Simulation summary

| Crystal | Symmetry | Case | Method | Remark | Result |
|---|---|---|---|---|---|
| monoclinic Al2 Cu2 S1 Se3 | C2 | - | r²SCAN | - | maximum n³r 13.8 pm/V; maximum n³r/ε with ε along the applied field 1.57 pm/V |
| monoclinic C$_6$H$_{16}$Cl$_4$MnN$_2$ | P2$_1$/m | - | r2SCAN+SOC | - | anisotropy constant K 0.0070 MJ/m³; E$_{MAE}$ 0.013 meV per magnetic atom |
| tetragonal Ba2 O4 V1 | I4/mmm | - | r²SCAN | - | velocity of the slowest spin waves 0.31 km/s |
| 2H-barium nickel trioxide | - | interstitial H atom, at the chemical potential limit most favorable to the defect | r2SCAN with HSE06 band edges | - | formation energy at the VBM for charge state +1 -1.34 eV |
| tetragonal Ag2 Cu1 S4 Sb1 | I$\bar{4}$2m | - | HSE06+SOC | - | intrinsic Seebeck coefficient at 600 K -324 μV K⁻¹; intrinsic Seebeck coefficient at 900 K -215 μV K⁻¹ |
| film of trigonal BiPO$_4$(10$\bar{1}$0) on cubic SrTe(100) | - | - | r2SCAN+rVV10 with HSE06 band edges | - | valence band offset ΔE$_v$ (positive if lower in the substrate) -2.71 eV; conduction band offset ΔE$_c$ (positive if lower in the substrate) 0.01 eV |
| shandite Co$_3$In$_2$S$_2$ | - | - | r2SCAN+SOC | - | Co orbital moment for magnetization along [1 $\bar{1}$ $\bar{4}$] 0.054 Bohr magnetons |
| Nb3O7F | Cm | - | r²SCAN | - | root-mean-square displacement of Nb along one axis at 298 K 0.056 Å; root-mean-square displacement of O along one axis at 298 K 0.087 Å; root-mean-square displacement of F along one axis at 298 K 0.099 Å |
| tetragonal Fe2 In1 La2 | P4/mbm | - | r2SCAN+SOC | - | orbital magnetic moment of lanthanum with spins along c -0.016 Bohr magnetons; orbital magnetic moment of iron with spins along c 0.049 Bohr magnetons; m$_L$(La) with spins along the a direction -0.019 Bohr magnetons; m$_L$(Fe) with spins along the a direction 0.050 Bohr magnetons |
| V on amorphous SiO2 | - | - | r²SCAN | a learned potential made the glass; the effective work function missed its lab check | rigid work of separation 2.557 J m⁻² |
| orthorhombic Ca1 Mn1 S3 Sr1 | Pnma | - | r²SCAN | - | antiferromagnetic ordering temperature 53 K |
| CaCo2GeAs | I4mm | - | r2SCAN+SOC | - | Co orbital moment for magnetization along [1 $\bar{1}$ 0] 0.050 Bohr magnetons; Co orbital moment for magnetization along [110] 0.035 Bohr magnetons |